Compound; Space group; System; Functional; Remark; Highest Γ-point phonon frequency [cm⁻¹]
sodium lanthanum titanate (NaLaTi2O6); #123; -; PBEsol; without LO-TO splitting; 774
lead(II) bromide (PbBr2); -; 2D sheet; PBEsol; without LO-TO splitting; 142
Pt4GeSi; #187; -; MACE-MPA-0 (machine-learned potential); without LO-TO splitting; 252
2H-aluminum phosphide; -; (0001) biaxial strain, ε = +2%; r2SCAN; without LO-TO splitting; 425